DFT results

DD-RSH-CAM gives a nickel interstitial (Ni<sub>i</sub>) in cubic BN (remark: this charge state isn't settled) a distance from the Ni atom to its nearest neighbour, B (charge +2) of 1.80 Å, a distance from the Ni atom to its nearest neighbour, N (charge 0) of 1.69 Å and a distance from the Ni atom to its nearest neighbour, N (charge -2) of 1.68 Å.